Computed values

At the r²SCAN+rVV10 level, amorphous Al43Ge42Si10Ga5 oxide (remark: a learned potential made the glass; this method failed its lab check; its conductivities tend to be low) shows a kAF (T = 600 K) of 0.954 W/mK.
At the r²SCAN+rVV10 level, amorphous Zn54Ga46 oxide (remark: a learned potential made the glass; this method failed its lab check; its conductivities tend to be low) shows a kAF (T = 100 K) of 0.465 W/mK, a kAF (T = 150 K) of 0.594 W/mK, a kAF (T = 200 K) of 0.677 W/mK, a kAF (T = 250 K) of 0.733 W/mK, a kAF (T = 400 K) of 0.819 W/mK and a kAF (T = 500 K) of 0.845 W/mK.
According to r²SCAN+rVV10, amorphous Zn52Si30W18 oxide (remark: a learned potential made the glass; this method failed its lab check; its conductivities tend to be low) has a kAF (T = 600 K) of 0.656 W/mK.
According to r²SCAN+rVV10, amorphous Ta78Nb12Hf10 oxide (remark: a learned potential made the glass; this method failed its lab check; its conductivities tend to be low) has a kAF (T = 600 K) of 0.795 W/mK.
At the r²SCAN+rVV10 level, glassy TiO2-doped Al2O3 (24.6 mol% TiO2) (remark: a learned potential made the glass; this method failed its lab check; its conductivities tend to be low) shows a kAF (T = 600 K) of 1.88 W/mK.
At the r²SCAN+rVV10 level, glassy As33Se31Te24Ga12 (remark: a learned potential made the glass; this method failed its lab check; its conductivities tend to be low) shows a kAF (T = 600 K) of 0.147 W/mK.
At the r²SCAN+rVV10 level, amorphous Pb26Al17Bi12Te45 oxide (remark: a learned potential made the glass; this method failed its lab check; its conductivities tend to be low) shows a kAF (T = 100 K) of 0.245 W/mK, a kAF (T = 150 K) of 0.310 W/mK, a kAF (T = 200 K) of 0.354 W/mK, a kAF (T = 250 K) of 0.385 W/mK, a kAF (T = 400 K) of 0.435 W/mK and a kAF (T = 500 K) of 0.451 W/mK.
According to r²SCAN+rVV10, glassy BaO-doped TeO2 (10 mol% BaO) (remark: a learned potential made the glass; this method failed its lab check; its conductivities tend to be low) has a kAF (T = 100 K) of 0.290 W/mK, a kAF (T = 150 K) of 0.366 W/mK, a kAF (T = 200 K) of 0.418 W/mK, a kAF (T = 250 K) of 0.455 W/mK, a kAF (T = 400 K) of 0.517 W/mK and a kAF (T = 500 K) of 0.536 W/mK.
According to r²SCAN+rVV10, glassy Ta2O5-Al2O3 (43 mol% Al2O3, balance Ta2O5) (remark: a learned potential made the glass; this method failed its lab check; its conductivities tend to be low) has a kAF (T = 600 K) of 0.907 W/mK.
At the r²SCAN+rVV10 level, amorphous Al50Nb50 oxide (remark: a learned potential made the glass; this method failed its lab check; its conductivities tend to be low) shows a kAF (T = 100 K) of 0.433 W/mK, a kAF (T = 150 K) of 0.615 W/mK, a kAF (T = 200 K) of 0.747 W/mK, a kAF (T = 250 K) of 0.844 W/mK, a kAF (T = 400 K) of 1.01 W/mK and a kAF (T = 500 K) of 1.07 W/mK.
According to r²SCAN+rVV10, glassy Si0.79Ti0.21O2 (remark: a learned potential made the glass; the cells have voids; this method failed its lab check; its conductivities tend to be low) has a kAF (T = 600 K) of 1.06 W/mK.
At the r²SCAN+rVV10 level, amorphous Ge38Sb6Te29Se27 (remark: a learned potential made the glass; this method failed its lab check; its conductivities tend to be low) shows a kAF (T = 600 K) of 0.163 W/mK.
At the r²SCAN+rVV10 level, glassy Si0.67Zr0.17Al0.09Mg0.07O1.19N0.46 (remark: a learned potential made the glass; this method failed its lab check; its conductivities tend to be low) shows a kAF (T = 100 K) of 0.425 W/mK, a kAF (T = 150 K) of 0.618 W/mK, a kAF (T = 200 K) of 0.758 W/mK, a kAF (T = 250 K) of 0.862 W/mK, a kAF (T = 400 K) of 1.05 W/mK and a kAF (T = 500 K) of 1.11 W/mK.
At the r²SCAN+rVV10 level, glassy Te39Ga28Sb27Se6 (remark: a learned potential made the glass; this method failed its lab check; its conductivities tend to be low) shows a kAF (T = 600 K) of 0.151 W/mK.
At the r²SCAN+rVV10 level, glassy Ge0.1429Sb0.2857Te0.5714 (remark: a learned potential made the glass; this method failed its lab check; its conductivities tend to be low) shows a kAF (T = 100 K) of 0.155 W/mK, a kAF (T = 150 K) of 0.162 W/mK, a kAF (T = 200 K) of 0.164 W/mK, a kAF (T = 250 K) of 0.166 W/mK, a kAF (T = 400 K) of 0.167 W/mK and a kAF (T = 500 K) of 0.167 W/mK.
At the r²SCAN+rVV10 level, glassy Se49Sb34Ge17 (remark: a learned potential made the glass; this method failed its lab check; its conductivities tend to be low) shows a kAF (T = 100 K) of 0.146 W/mK, a kAF (T = 150 K) of 0.154 W/mK, a kAF (T = 200 K) of 0.158 W/mK, a kAF (T = 250 K) of 0.159 W/mK, a kAF (T = 400 K) of 0.161 W/mK and a kAF (T = 500 K) of 0.162 W/mK.